Li₄MnW₃O₁₂ in No. 3 / r²SCAN+U / formation energy: -2.3 eV/atom
TlBeB3O6 in Pna21 / r2SCAN meta-GGA / formation energy: -2.5 eV/atom
Li₃CeU₂Se₆ in No. 12 / r2SCAN meta-GGA / formation energy: -1.7 eV/atom
Pd₂AgGa in No. 123 / r2SCAN meta-GGA / formation energy: -0.5 eV/atom